Simulation summary

According to PBEsol interface lineup with HSE06 bulk band edges including spin-orbit coupling, B-type NiSi2/Si (1/3 Ge in plane 1, doping 2.5 × 10²⁰ cm⁻³) has an electron SBH of 0.743 eV.